{"compound": "La2Pd2Cd", "space_group": "P4/mbm", "system": "neutral Cd-on-Pd antisite, 30-atom cell", "method": "PBEsol", "mean outward shift of the defect site's first shell of neighbours [Å]": 0.082, "largest shift of a host atom [Å]": 0.155}
{"compound": "Ga4N3P", "space_group": "P3m1", "system": "neutral N vacancy (site 2 of 3), 32-atom cell", "method": "PBE", "mean outward shift of the defect site's first shell of neighbours [Å]": -0.061, "largest shift of a host atom [Å]": 0.224}